Simulation summary

Formula, Functional, Remark, Result
Amm2 BaTiO3(010) on P-4m2 AlInP2(100) [zincblende (110)], r2SCAN+rVV10, -, work of separation W_sep 1.66 J/m²; shortest interatomic distance across the interface 1.83 angstrom; interfacial dipole shift -2.42 eV
Ag(001) on Ta2O5(111) (B-type pentoxide structure), r2SCAN+rVV10, this method failed a lab check: a work of adhesion's change between two substrates, work of separation W_sep 0.63 J/m²; work of adhesion (capped at twice the metal surface energy) 0.63 J/m²; contact angle (CA) 121 °